With LAK on r2SCAN geometries, we obtain for an In atom (neighbours O at 2.06, 2.12, 2.12, 2.13 and 2.21 Å; H at 2.14 Å; nearest metal Zn at 3.03 Å; 2.14 Å from the defect) at an O vacancy holding two H (charge +1; as two H on metals; the missing O was bonded to 2 In and 2 Zn; nearest metals In at 2.0 Å, In at 2.2 Å, Zn at 2.2 Å, Zn at 2.3 Å and Ga at 3.4 Å) in low-density a-InGaZnO$_4$ (ρ = 5.24 g/cm³) (remark: a learned potential made the glass; this form is never the stable one in HSE06) a s-channel spin population in the atom's projector augmented-wave sphere of -0.002 electrons, a p-orbital spin population in the atom's PAW sphere of -0.003 electrons and an on-site d spin population (PAW sphere) of 0.000 electrons.